Computed values

* amorphous Si3N4 with 4.3 NH2 and 4.3 NH per nm², etch step (*N)2(*NH)SiF + HCl(g) → (*N)2SiClF···*NH2 (HCl adding across the Si-N back bond (to *NH)), at the Si that starts bonded to F at 1.61, N at 1.70, N at 1.78 and N at 1.82 Å, 1.16 nm² cell: HSE06-D3(BJ)//r²SCAN+rVV10 (remark: r2SCAN+rVV10 missed its lab check on barriers; a barrierless path may exist; a higher saddle may lie on the way; its edge-sharing tetrahedra may be unusually reactive; one patch of a glass that a learned potential made; one site of one small amorphous model; other bonds change too; the surface is metastable, as it has a lower form) ETS (relative to separated reactants) 0.24 eV, reverse activation barrier 2.52 eV
* low-cristobalite SiO2(101) carrying 4.9 single (Q³) SiOH groups per 100 Å², reaction In-O-H* + AlMe3 → In-O-AlMe2* + CH4 (next cycle's ligand exchange; following O-H* + InMe3 → O-InMe2* + CH4 and then O-InMe2* + H2O → O-InMe(OH)* + CH4 and then O-InMe(OH)* + H2O → O-In(OH)2* + CH4; the grafted In is bonded to one O and one OH of the surface), 1.63 nm² supercell: rev-vdW-DF2//r²SCAN+rVV10 (remark: r2SCAN+rVV10 missed its lab check on barriers; the barrier counts from a state in which a bond has already changed; the starting surface has a lower form) energy of the transition state with respect to the infinitely separated reactants -1.08 eV, reverse energy barrier starting from an intermediate 1.40 eV
* amorphous SiBCN with 8% H (modelled as Si28B24N54C8H10), reaction B-N + CH3OH → B-OCH3 + H-N of one molecule with one B-N bond, lowest found in a search over such bonds: PBE0-D3(BJ) on r²SCAN+rVV10 geometries (remark: barely checked against measurements; the glass is a bond-switching model; this glass's gap and easiest reactions may be those of defects; probably about 0.2 eV too low, to judge by coupled cluster on molecules; the molecule may have easier ways to react; the attacked bond doesn't fully break) relative TS energy ΔETS (w.r.t. the gas-phase reactant and guest-free glass) -0.77 eV
* amorphous Si2N2O, reaction Si-N + HCl → Si-Cl + H-N of one molecule with one Si-N bond, lowest found in a search over such bonds: rev-vdW-DF2 on r²SCAN+rVV10 geometries (remark: barely checked against measurements; a learned potential made the glass; probably about 0.2 eV too low, to judge by coupled cluster on molecules; the molecule may have easier ways to react; the attacked bond doesn't fully break) relative TS energy ΔETS (w.r.t. the gas-phase reactant and guest-free glass) 0.43 eV
* SiOₓ glass (x = 1.5, simulated as Si44O66), reaction Si-Si + H2 → Si-H + H-Si of one molecule with one Si-Si bond, at one 2.41 Å bond picked as typical, with the attacked Si bonded to 4 Si, and the leaving Si to 2 O and 2 Si at angles of 102°, 110° and 118° to the bond: rev-vdW-DF2 on r²SCAN+rVV10 geometries (remark: barely checked against measurements; the glass is a bond-switching model; other bonds change too; probably about 0.2 eV too low, to judge by coupled cluster on molecules) relative TS energy ΔETS (w.r.t. the gas-phase reactant and guest-free glass) 2.25 eV, activation energy relative to the molecule's lowest-energy state next to the bond 2.41 eV
* silicon-rich hydrogenated amorphous silicon nitride (SiN:H) with 13% H (modelled as Si52N56H16), reaction Si-N + HCl → Si-Cl + H-N of one molecule with one Si-N bond, at one 1.73 Å bond picked as typical, with the attacked Si bonded to 1 H, 2 N and 1 Si, and the leaving N to 3 Si at angles of 108° and 127° to the bond: r²SCAN+rVV10 (remark: barely checked against measurements; the glass is a bond-switching model; probably about 0.2 eV too low, to judge by coupled cluster on molecules; the highest of 2 saddles; the attacked bond doesn't fully break; a higher saddle may lie on the way) relative TS energy ΔETS (w.r.t. the gas-phase reactant and guest-free glass) 1.29 eV, activation energy relative to the molecule's lowest-energy state next to the bond 1.75 eV
* As2Se3 in the amorphous state, reaction As-Se + HF → As-F + H-Se of one molecule with one As-Se bond, one bond selected for low ETS, r = 2.41 Å, CN(attacked As) = 3 Se, CN(leaving Se) = 2 As, θ(As–Se–As) = 89°: PBE0-D3(BJ) on r²SCAN+rVV10 geometries (remark: barely checked against measurements; a learned potential made the glass; probably about 0.2 eV too low, to judge by coupled cluster on molecules) relative TS energy ΔETS (w.r.t. the gas-phase reactant and guest-free glass) 0.78 eV, activation energy relative to the molecule's lowest-energy state next to the bond 1.19 eV
* Hf2Si2O5N2 in the amorphous state, reaction Si-O + H2 → Si-H + H-O of one molecule with one Si-O bond, single Si–O bond (1.61 Å) selected for a low-lying transition state, with the Si under attack coordinated by 3 O + 1 N and the leaving O coordinated by 1 Si + 1 Hf, angle to the bond 97°: PBE0-D3(BJ) on r²SCAN+rVV10 geometries (remark: barely checked against measurements; a learned potential made the glass; other bonds change too; probably about 0.2 eV too low, to judge by coupled cluster on molecules; the search is unsure in glasses with a metal; the attacked bond doesn't fully break; a higher saddle may lie on the way) relative TS energy ΔETS (w.r.t. the gas-phase reactant and guest-free glass) 1.23 eV
* amorphous GeSe, reaction Ge-Ge + HCl → Ge-Cl + H-Ge of one molecule with one Ge-Ge bond, at one 2.58 Å bond picked for a low transition state, with the attacked Ge bonded to 3 Se and 1 Ge, and the leaving Ge to 1 Se and 2 Ge at angles of 93° and 97° to the bond: r²SCAN on r²SCAN+rVV10 geometries (remark: barely checked against measurements; a learned potential made the glass; probably about 0.2 eV too low, to judge by coupled cluster on molecules; the attacked bond doesn't fully break) relative TS energy ΔETS (w.r.t. the gas-phase reactant and guest-free glass) 1.12 eV, activation energy relative to the molecule's lowest-energy state next to the bond 0.51 eV
* amorphous La2Si2O7, reaction Si-O + HF → Si-F + H-O of one molecule with one Si-O bond, at one 1.61 Å bond picked for a low transition state, with the attacked Si bonded to 4 O, and the leaving O to 1 Si and 2 La at angles of 121° and 125° to the bond: r²SCAN+rVV10 (remark: barely checked against measurements; a learned potential made the glass; other bonds change too; probably about 0.2 eV too low, to judge by coupled cluster on molecules; the search is unsure in glasses with a metal; the attacked bond doesn't fully break) relative TS energy ΔETS (w.r.t. the gas-phase reactant and guest-free glass) -0.63 eV